Calculated properties

compound  case  functional  remark  change in adsorption energy from the clean surface (positive if weaker) [eV]
(CH3)2NNH2 adsorbate on Ru(0001) precovered with acetylacetonate (acac) at an areal density of 2.5 nm⁻²  1.59 nm² cell, acac: acetylacetonate  optB88-vdW//rev-vdW-DF2  the same calculation in rev-vdW-DF2 missed its lab check on clean surfaces; the clean surface's cell may differ in width  0.48
Al(CH3)3 adsorbed on Al-terminated θ-CuAl2(001) precovered with 1.1 iPr-amd per nm²  1.83 nm² cell, iPr-amd: N,N'-diisopropylacetamidinate  r2SCAN+rVV10//rev-vdW-DF2  the same calculation in rev-vdW-DF2 missed its lab check on clean surfaces; the clean surface's cell may differ in width  -0.01
N2H4 adsorbed on Ir(111) precovered with 1.2 (EtCp) per nm²  1.61 nm² cell  r2SCAN+rVV10//rev-vdW-DF2  the same calculation in rev-vdW-DF2 missed its lab check on clean surfaces; the clean surface's cell may differ in width  0.40
CH3 adsorbed on Si-terminated tetragonal MoSi2(112) precovered with 2.4 (CH3)3CN per nm²  1.65 nm² cell  r2SCAN+rVV10//rev-vdW-DF2  the same calculation in rev-vdW-DF2 missed its lab check on clean surfaces; the clean surface's cell may differ in width  0.36
O adatom on Rh(211) with a preadsorbed methylcyclopentadienyl coverage of 1.7 nm⁻²  1.78 nm² cell  RPBE//rev-vdW-DF2  the same calculation in rev-vdW-DF2 missed its lab check on clean surfaces; the layer has a lower arrangement that the search missed; the clean surface's cell may differ in width  0.06
MoOCl3 adsorbed on Mo(110) with an H precoverage of 10.7 nm⁻²  1.12 nm² cell  rev-vdW-DF2  this method missed its lab check on clean surfaces; it may split as it lands; an adsorbed state may be short-lived  1.01
RhCl(CO)2 adsorbed on Si-terminated MnP-type RhSi(011) (axes b < a < c) precovered with 7.6 CH3 per nm²  1.58 nm² cell  RPBE//rev-vdW-DF2  the same calculation in rev-vdW-DF2 missed its lab check on clean surfaces; the surface itself rearranges; the layer rearranges into a higher form than its reference, and a lower one may exist; it may split as it lands; the search may have missed a lower arrangement of the layer  2.55
SiH2I/I-covered δ-Ni2Si(100) (b < a < c, Ni-terminated, 5.7 I/nm²)  1.05 nm² cell  r2SCAN+rVV10//rev-vdW-DF2  the same calculation in rev-vdW-DF2 missed its lab check on clean surfaces; an adsorbed state may be short-lived; a pose with a barely broken bond is lower  1.64
Pt(CH2CHCH2)2 on Si-terminated PtSi(011) (cell axes b < a < c) pre-covered with 17.7 Pt/nm²  1.58 nm² cell  r2SCAN+rVV10//rev-vdW-DF2  the same calculation in rev-vdW-DF2 missed its lab check on clean surfaces; the surface itself rearranges; it binds differently on the clean surface  0.80
SiH3/iPr-amd-covered CoSi2(111) (Si-terminated, 1.3 iPr-amd/nm²)  1.49 nm² cell, iPr-amd: N,N'-diisopropylacetamidinate  rev-vdW-DF2  this method missed its lab check on clean surfaces; the clean surface's cell may differ in width  0.16
Al(N(CH3)2)3 adsorbed on Al-terminated RuAl(100) precovered with 6.2 CO per nm²  1.61 nm² cell  r2SCAN+rVV10//rev-vdW-DF2  the same calculation in rev-vdW-DF2 missed its lab check on clean surfaces; an adsorbed state may be short-lived; it binds differently on the clean surface  2.42
adsorbed MoI4 on the silicon-terminated (110) surface of Mo3Si already bearing 7.4 CH3 per square nanometer  1.35 nm² cell  r2SCAN+rVV10//rev-vdW-DF2  the same calculation in rev-vdW-DF2 missed its lab check on clean surfaces; it may split as it lands; the layer has a lower arrangement that the search missed; it binds differently on the clean surface  3.20
SiH2Cl2 on the Si-terminated (10-12) surface of TaSi2 precovered with 7.9 Br/nm²  1.53 nm² cell  rev-vdW-DF2  this method missed its lab check on clean surfaces; the surface itself rearranges; an adsorbed state may be short-lived; it may split as it lands; the layer has a lower arrangement that the search missed; may include a further rebuilding of the surface; it binds differently on the clean surface  0.56
SiH3SiH2 adsorbed on Si-terminated IrSi(011) (axes b < a < c) precovered with 7.6 Si per nm²  1.57 nm² cell  r2SCAN+rVV10//rev-vdW-DF2  the same calculation in rev-vdW-DF2 missed its lab check on clean surfaces; an adsorbate has partly split  1.40
SiH3Cl adsorbed on Ru/Si-terminated CsCl-type RuSi(110) precovered with 6.2 CO per nm²  0.97 nm² cell  optB88-vdW//rev-vdW-DF2  the same calculation in rev-vdW-DF2 missed its lab check on clean surfaces; it may split as it lands; an adsorbed state may be short-lived  0.60
TiCpCl3 adsorbed on Al-terminated Al3Ti(110) precovered with 7.1 CH3 per nm²  1.4 nm² cell  RPBE//rev-vdW-DF2  the same calculation in rev-vdW-DF2 missed its lab check on clean surfaces; an adsorbed state may be short-lived; the layer has a lower arrangement that the search missed; the layer is metastable; it binds differently on the clean surface  0.26
WOCl4* on Si-terminated tetragonal WSi2(112) with H* preadsorbed at 7.2 nm⁻²  1.24 nm² cell  RPBE//rev-vdW-DF2  the same calculation in rev-vdW-DF2 missed its lab check on clean surfaces; the layer rearranges into a higher form than its reference, and a lower one may exist; an adsorbed state may be short-lived  0.96
SiH3SiH2 adsorbed on a Co/Si-terminated CoSi(100) slab already carrying 3.2 Me-amd per nm²  1.56 nm² cell, Me-amd: N,N'-dimethylacetamidinate  optB88-vdW//rev-vdW-DF2  the same calculation in rev-vdW-DF2 missed its lab check on clean surfaces; the layer has a lower arrangement that the search missed; the clean surface's cell may differ in width  1.81
Al(C2H5)3 adsorbed on Al-terminated γ-TiAl(110) precovered with 17.5 Al per nm²  1.37 nm² cell  rev-vdW-DF2  this method missed its lab check on clean surfaces; an adsorbed state may be short-lived; it may split as it lands  0.05
SiHCl3 on the Si-terminated (10-12) surface of NbSi2 precovered with 6.5 Br/nm²  1.53 nm² cell  RPBE//rev-vdW-DF2  the same calculation in rev-vdW-DF2 missed its lab check on clean surfaces; the surface itself rearranges; an adsorbed state may be short-lived  0.01
Ni(CO)4(ads) on (Al,Ni)-terminated NiAl(110) with C2H5(ads) already present at 2.1 nm⁻²  0.94 nm² cell  optB88-vdW//rev-vdW-DF2  the same calculation in rev-vdW-DF2 missed its lab check on clean surfaces; an adsorbed state may be short-lived  0.11